Computed values

## LaOs2 on a CdSe (0001) substrate
DFT (r2SCAN) results
interface energy: -1.48 J/m²

## amorphous Ga0.8Sc0.2O1.5 on 4H-SiC
r2SCAN with hybrid band edges results
remark: a learned potential made the glass
hole barrier: 2.62 eV